Q: What does MACE-MPA-0 (machine-learned potential) give for the Nb-Mo-Ni compound Nb₂MoNi [P4/mmm, No. 123]?
A: The shear modulus (Hill average) is 51.47 GPa, the Young's modulus (Hill average) is 141.4 GPa, the elastic constant C11 is 283.7 GPa, the elastic constant C12 is 150.2 GPa, the elastic constant C13 is 140.1 GPa and the elastic constant C33 is 260.5 GPa.